First-principles data

Within DFT-PBEsol, Fr<sub>2</sub>Na<sub>3</sub>BrCl<sub>4</sub> (Cm, no. 8) is found to have a formation energy per atom of -1.8 eV atom⁻¹.
Within DFT (r2SCAN), IrPtNi<sub>2</sub>Ge<sub>2</sub> (P4mm, no. 99) is found to have a formation energy per atom of -0.3 eV atom⁻¹.